Na3LiCu2As2 in Pm
functional: DFT (PBEsol)
effective mass of electrons: 0.27 m_e

CaGeSeO6 in P312
functional: DFT (LDA)
effective mass of electrons: 0.62 m_e

Tl2SeI4 in I4/mmm
functional: DFT (r2SCAN)
effective mass of electrons: 0.46 m_e

germanium(II) oxide in Imm2, 2D sheet, 4 monolayers
functional: rVV10
effective mass of electrons: 0.69 m_e